DFT results

When the reaction C7H15F3NSi* → CH2* + C6H13F3NSi* at a full inhibitor layer of (dimethylamino)dimethyl(3,3,3-trifluoropropyl)silane (bound by SiMe2(C2H4CF3)(NMe2) → SiC7H15NF3* + ½ H2; 1.9 per nm²) on clean (0001) surface of ruthenium (surface cell area 1.57 nm²) is calculated with r2SCAN+rVV10 (remark: this method missed its lab check on layers' densities and losses), the activation barrier is 0.17 eV.
When the reaction C4H12NOSi* + H* → C4H13NOSi at a full inhibitor layer of bis(dimethylamino)dimethylsilane (bound by SiMe2(NMe2)2 + H* → SiC4H12N* + C2H7N; 1.9 per nm²) on model Ru native oxide: disordered RuO2 overlayer on Ru(0001), 3.8 OH per nm² (surface cell area 1.57 nm²) is calculated with r2SCAN+rVV10 (remark: this method missed its lab check on layers' densities and losses; one patch of a glass that a learned potential made), the activation barrier is 0.35 eV, the reaction energy to the adsorbed products is 0.22 eV, the reaction energy to the separated products is 2.23 eV and the E_des of the gaseous product is 2.02 eV.
We ran optB88-vdW//r2SCAN+rVV10 on the reaction 2 C8H17S* → C16H34S* + S* at a full inhibitor layer of 1-octanethiol (bound by OctSH → C8H17S* + ½ H2; 5.6 per nm²) on bare TiN(100) (1.78 nm² cell) (remark: r2SCAN+rVV10 missed its lab check on layers' densities and losses; a higher saddle may lie on the way) and found that its activation barrier is 1.75 eV.
We ran optB88-vdW//r2SCAN+rVV10 on the reaction SnCl4 → SnCl3* + Cl* (opening one of the surface's Si-Si bonds) on Cl-terminated Si(100)-(2×1), one Cl per surface dimer atom (surface cell area 1.18 nm²) (remark: r2SCAN+rVV10 missed its lab check on barriers; an approximate top, which may be no true saddle; its electronic state is in doubt) and found that its activation barrier from the adsorbed state is 1.74 eV and its saddle-point energy relative to the isolated reactants is 1.30 eV.